Computed values

Calculations on KInSe2 [R-3m] with SevenNet-l3i5 (machine-learned potential) yield an isotropic shear modulus μ (Hill approximation) of 15.22 GPa, a VRH-averaged elastic modulus E of 39.64 GPa, a single-crystal elastic constant C11 of 56.95 GPa, a single-crystal elastic constant C12 of 29.64 GPa, a single-crystal elastic constant C13 of 18.46 GPa and a single-crystal elastic constant C33 of 55.11 GPa.

Calculations on CsCl-type RhAl ((001) in-plane biaxial strain of -1.5%) with mBEEF yield a volume per atom of 12.8 A^3/atom.

With r2SCAN, we obtain for Cd4MnS4Se [I-4] (spins alternating (110) planes) a largest single-site spin moment (m_max) of 4.371 Bohr magnetons and a total energy relative to the ferromagnetically initialized calculation of -1.41 meV per Mn atom.

With PET-OMat-S (machine-learned potential), we obtain for InSiP [R3m] a lowest optical-branch frequency at the BZ center (negative for an imaginary mode) of 50.27 cm⁻¹.